DFT results

Ni1 Pt2 Zn1 (space group Pmmm, #47) (nonmagnetic calculation) was studied in r2SCAN, where its a-axis length equals 2.767 Å, its unit cell dimension b equals 3.567 Å, its lattice parameter c equals 5.524 Å, its crystallographic density D_x equals 15.66 g/cm^3 and its mean nearest-neighbour distance equals 2.639 Å.